Simulation summary

monoclinic ordered BaCaZn$_{0.75}$Cd$_{0.25}$ [Cm, No. 8] by vdW-DF-C09 → calculated band gap E$_{g}$ 0.00 eV
orthorhombic ScPtIn$_{2}$ intermetallic [Cmcm, No. 63] by r²SCAN → DOS within ~0.2 eV of E$_{F}$ 0.411 states/eV per atom
tetragonal ordered Ba$_{0.8}$Ca$_{0.2}$F$_{2}$ [I4/m, No. 87], (100)-oriented surface, 9.5 Å thick layer by HSE → mean nearest-neighbour (NN) spacing 2.422 angstrom, slab thickness between the outermost nuclei 8.357 angstrom, shortest nearest-neighbor distance 2.208 angstrom
monoclinic Sn$_{2}$BiSbTe$_{5}$ [Cm, No. 8], (010)-oriented surface, 12.4 Å thick layer by TM → conduction band minimum below the vacuum level 3.87 eV